{"compound": "monoclinic ordered Hg0.25Cd0.5Zn0.25Sb", "space_group": "P21", "system": "temperature: 600, bands: hse06, carriers: holes, doping: 19", "method": "strained cells' stresses (r2SCAN)", "longitudinal elastic constant c_l (input to AMSET) [GPa]": 73}
{"compound": "rhombohedral InTlSe2", "space_group": "R3m", "system": "temperature: 300, bands: hse06, carriers: electrons, doping: 19", "method": "strained cells' stresses (r2SCAN+rVV10)", "longitudinal elastic constant c_l (input to AMSET) [GPa]": 78}